At the DFT (r2SCAN) level, the calcium oxide CaO2 (Pna21) shows an elastic constant C11 of 164 GPa, an elastic constant C12 of 66.0 GPa, an elastic constant C13 of 74.2 GPa, an elastic constant C22 of 166 GPa, an elastic constant C23 of 71.5 GPa and an elastic constant C33 of 155 GPa.
At the r²SCAN+rVV10 level, SrZn2Cl6 (C2/c) shows a hole eff. mass (10° from bc-plane normal) of 4.5 m0, a hole effective mass along the b axis of 6.0 m0 and a hole effective mass mh* at 10° from [001] of 9.3 m0.
At the r²SCAN+U level, the rubidium silver plutonium oxide Rb3AgPu2O9 (P-3m1) shows a formation enthalpy of -2.05 eV per atom.
At the r²SCAN+rVV10 level, Y6CuTe5 (C2/m) shows an elastic constant C46 of 14.9 GPa.